{"compound": "a single W adatom on bare Si(100), with buckled dimers (p(2×2))", "system": "unreacted with the surface", "method": "rev-vdW-DF2", "remark": "the same calculation in r2SCAN+rVV10 missed its lab check; may include a change of the surface itself", "binding energy against the free atom (positive if bound) [eV]": 5.91}
{"compound": "single Pt adatom on bare Ti-terminated TiN(111)", "system": "unreacted with the surface", "method": "r2SCAN+rVV10", "remark": "this method missed its lab check; the slab's magnetism may be an artefact", "binding energy against the free atom (positive if bound) [eV]": 7.12}
{"compound": "a single Cu adatom on Ru(0001)", "system": "unreacted with the surface", "method": "RPBE", "remark": "the same calculation in r2SCAN+rVV10 missed its lab check", "binding energy against the free atom (positive if bound) [eV]": 2.79}